First-principles data

compound, space group, case, theory, remark, result
Li2CdSiS2Se2, Cc, +1.5% biaxial strain in the (001) plane, HSE06, -, computed direct band gap 2.905 eV
Nb₂PtS₆, C2/m, -, GAM, -, density of states N(E) averaged over approximately EF ± 0.2 eV 0.146 states/eV per atom
AgMgP, P4/nmm, -, PET-OMat-S (machine-learned potential), -, GH 33.46 GPa; Young's modulus (Voigt–Reuss–Hill average) 87.80 GPa; second-order elastic constant C11 137.5 GPa; second-order elastic constant C12 29.32 GPa; second-order elastic constant C13 61.41 GPa; second-order elastic constant C33 123.8 GPa
C₆HBr₂N₃O₆, C2, -, r2SCAN+D3(BJ), doubtful, harmonic average of the effective mass of holes over crystal directions 3.640 m₀
LuFeSi, P4/nmm, -, PBEsol, -, density of states N(E) averaged over approximately EF ± 0.2 eV 0.857 states/eV per atom; GH 66.56 GPa; Young's modulus (Voigt–Reuss–Hill average) 168.0 GPa; energy relative to the Pnma phase -26.50 meV per atom; Poisson's ratio νH in the Hill approximation 0.262; longitudinal sound speed in the polycrystalline material 4.823 km/s
AuRbF₆, R3̄m, -, PBEsol, without LO-TO splitting, highest Γ-point phonon frequency 621 cm⁻¹
MgNi2Cl6, C2/m, -, rVV10, without LO-TO splitting, highest Γ-point phonon frequency 325 cm⁻¹
CrAl, Fd-3m, "+3% biaxial strain in the (110) plane, other dimensions held", r2SCAN, -, maximum local spin moment 3.072 Bohr magnetons; element-resolved orbital moment for the most magnetic element -0.013 Bohr magnetons; strain energy 19.85 meV per atom; direction-averaged in-plane stress σip (positive for tension) 7.124 GPa